DFT results

## stack of MoS2, MoS2 and WS2 (bottom to top) in AbA BcB AbA stacking, atomic planes listed from the bottom, A/B/C for anions, layers strained to share one in-plane unit cell
rev-vdW-DF2 with spin-orbit coupling results
remark: not checked against measurements
layer 2 contribution to the CBM (layers counted from the bottom): 41 %
layer 3 contribution to the CBM (layers counted from the bottom): 13 %